{"compound": "unsupported 6-cation-layer (111) slab cleaved from ferroelectric o-HfO2 (Pca21)", "system": "polar c axis, 1×2 cell, 2 OH⁻ on the P+ face and 2 H⁺ on the P− face, 2 La_Hf + 1 V_O per 90 Å² cell, La in the outermost cation layer of the P− face", "method": "r2SCAN+rVV10", "remark": "not checked against measurements; includes a lasting rearrangement of the host", "average ECN of La": 6.0, "mean distance from La to its bonded neighbours [Å]": 2.425, "average Bader charge on the lanthanum atoms [e]": 2.19, "min. La–La pair distance [Å]": 7.18, "shortest La–V_O distance [Å]": 3.36, "average bond vector change in regions remote from the dopants [Å]": 0.00}